compound & space group & case & functional & remark & result \\
\hline
a-GaZnO (Ga:Zn = 1:5) & - & Ga atom (neighbours O at 1.78, 1.81 and 1.89 Å; H at 1.66 Å; nearest metal Zn at 2.82 Å; 1.66 Å from the defect) at an O vacancy holding two H (charge 0; as two H on metals; the missing O was bonded to 2 Ga and 1 Zn; nearest metals Ga at 1.7 Å, Zn at 1.9 Å, Ga at 2.9 Å, Zn at 3.4 Å and Zn at 3.6 Å) & r2SCAN ΔSCF & not checked against measurements; a learned potential made the glass; includes a lasting rearrangement of the glass & core-level Ga 2p binding-energy shift (relative to its element's mean in the defect-free film) -0.11 eV \\
porous OSG (SiCOH) network of composition Si$_{27}$C$_{18}$O$_{45}$H$_{54}$ with three Si atoms for every two methyl groups & - & reaction Si-O + HBr → Si-Br + H-O of one molecule with one Si-O bond, at one 1.61 Å bond picked as typical, with the attacked Si bonded to 4 O, and the leaving O to 2 Si at an angle of 143° to the bond, at the transition state & r2SCAN+rVV10 & the glass is a bond-switching model; the highest of 2 saddles & imaginary wavenumber with the rest of the glass held still 337 cm-1; distance from the attacked Si to the leaving O 1.79 Å; distance from the attacked Si to the molecule's Br 2.63 Å; distance from the molecule's Br to the transferred H 3.37 Å; distance from the leaving O to the transferred H 0.97 Å \\
gaseous SiH2(OEt) & - & name: ethoxodihydridosilicon & CCSD(T)//ωB97X-D3(BJ) & not checked against measurements & vertical ionization energy 7.92 eV; adiabatic ionization energy 6.87 eV; vertical electron affinity 0.58 eV; adiabatic electron affinity 1.33 eV; anion vertical detachment energy 2.01 eV \\
cubic Y2O3 & Ia-3 & interstitial H, in its lowest form at each charge & HSE06 & not checked against measurements & relaxation volume (charge +1, Fermi level at the valence band top) 2.7 Å³; relaxation volume (charge +1, Fermi level at the conduction band bottom) 7.3 Å³; slope of the formation energy with tensile biaxial strain in the (001) plane (charge +1, Fermi level at the valence band top, minimum over orientations) -46 meV/%; slope of the formation energy with tensile biaxial strain in the (001) plane (charge +1, Fermi level at the valence band top, maximum over orientations) 15 meV/%; slope of the formation energy with tensile strain under uniaxial stress along [110] (charge +1, Fermi level at the valence band top, minimum over orientations) -28 meV/%; slope of the formation energy with tensile strain under uniaxial stress along [110] (charge +1, Fermi level at the valence band top, maximum over orientations) 17 meV/% \\
hydrolytic Si–N scission by the acid H$_3$O⁺(aq) in a Si(NH$_2$)$_3$-N(SiH$_3$)$_2$ cluster representing silicon nitride & - & 3 further explicit waters, etchant at 1 mol/L, associative path & DLPNO-CCSD(T)/CBS//B3LYP-D4 plus ωB97M-V/SMD solvation & this method missed its lab check; in ωB97M-V/SMD it lies below a neighboring minimum, so is no barrier from that side & Gibbs energy of the fourth transition state relative to the separated reactants (H transfer, 25 °C) -14.6 kJ/mol \\
an adatom of Ni on free-standing monolayer 2H-WSe2 & - & - & r2SCAN+rVV10 with spin–orbit coupling & such values missed their lab check & transition level above valence band (+1/0) -0.36 eV; transition level below conduction band (+1/0) 1.77 eV; transition level relative to the vacuum level (+1/0) -5.45 eV \\
a free-standing (001) film of 3 cation layers cut from polar orthorhombic (Pca21) HfO2 & - & polar axis c, with 1 × (F⁻ added on the positive face and O replaced by F on the negative face) per 26 Å² cell & r2SCAN+rVV10 & not checked against measurements; the k-mesh can miss a band edge & ionisation energy (polarization's positive face) 6.12 eV; ionisation energy (polarization's negative face) 7.48 eV; electron affinity (polarization's positive face) 2.41 eV; electron affinity (polarization's negative face) 3.77 eV; calculated band gap (counting any surface states) 3.71 eV \\
the gas-phase dissociation AsFBr2⁺ → AsBr2 + F⁺ & - & - & ωB97M-V//ωB97X-D3(BJ) & not checked against measurements & dissociation energy at 0 K 11.55 eV \\